First-principles data

Compound	Symmetry	Theory	Result	experiment
La6Pd13Cd4	Im-3m, No. 229	r2SCAN	mean linear thermal expansion coefficient at 300 K within the full quasi-harmonic approximation (r2SCAN) 14.7 ppm/K; r²SCAN fraction of the positive part of CTE(300 K) compensated by modes with γ_i < 0 0.0 %	-
KCaBi	P4/nmm, No. 129	r2SCAN+rVV10	mean linear thermal expansion coefficient at 300 K within the full quasi-harmonic approximation (r2SCAN) 26.4 ppm/K; r²SCAN fraction of the positive part of CTE(300 K) compensated by modes with γ_i < 0 0.0 %; (∂T/∂P)_S at 300 K (r2SCAN+vdW) 20.7 K/GPa	-
Zr5Ir3N	P63/mcm	r2SCAN	mean linear thermal expansion coefficient at 300 K within the full quasi-harmonic approximation (r2SCAN) 10.0 ppm/K; r²SCAN fraction of the positive part of CTE(300 K) compensated by modes with γ_i < 0 0.0 %	-
AcB2C2	P4/mbm	r2SCAN, fully quasi-harmonic	mean linear thermal expansion coefficient at 300 K within the full quasi-harmonic approximation (r2SCAN) 4.8 ppm/K	-
langbeinite (K2Mg2(SO4)3)	-	r2SCAN	mean linear thermal expansion coefficient at 300 K within the full quasi-harmonic approximation (r2SCAN) 14.0 ppm/K; r²SCAN fraction of the positive part of CTE(300 K) compensated by modes with γ_i < 0 5 %	linear thermal expansion coefficient = 13 10⁻⁶/K (langbeinite, 298 K)
half-Heusler TaFeSb	F-43m	r2SCAN, fully quasi-harmonic	mean linear thermal expansion coefficient at 300 K within the full quasi-harmonic approximation (r2SCAN) 6.5 ppm/K	-
AuCu3-type YTl3	Pm-3m	r2SCAN	mean linear thermal expansion coefficient at 300 K within the full quasi-harmonic approximation (r2SCAN) 25.6 ppm/K; degree of cancellation of the positive CTE contribution by negative thermal expansion (NTE) modes at T = 300 K, calculated with r2SCAN 0.0 %	-
MgRuB	Fddd	r2SCAN	mean linear thermal expansion coefficient at 300 K within the full quasi-harmonic approximation (r2SCAN) 7.0 ppm/K; r²SCAN fraction of the positive part of CTE(300 K) compensated by modes with γ_i < 0 0.0 %	-
Ca2MgNi3N3	P-62m	r2SCAN	mean linear thermal expansion coefficient at 300 K within the full quasi-harmonic approximation (r2SCAN) 6.1 ppm/K; r²SCAN fraction of the positive part of CTE(300 K) compensated by modes with γ_i < 0 21 %	-
TmRu3B2	P6/mmm, No. 191	r2SCAN	mean linear thermal expansion coefficient at 300 K within the full quasi-harmonic approximation (r2SCAN) 10.3 ppm/K	-
YAl2C2	P-3m1	r2SCAN	mean linear thermal expansion coefficient at 300 K within the full quasi-harmonic approximation (r2SCAN) 7.6 ppm/K; r²SCAN fraction of the positive part of CTE(300 K) compensated by modes with γ_i < 0 0.0 %	-
LuNiCd5	Cmcm, No. 63	r2SCAN	mean linear thermal expansion coefficient at 300 K within the full quasi-harmonic approximation (r2SCAN) 23.5 ppm/K; degree of cancellation of the positive CTE contribution by negative thermal expansion (NTE) modes at T = 300 K, calculated with r2SCAN 0.0 %	-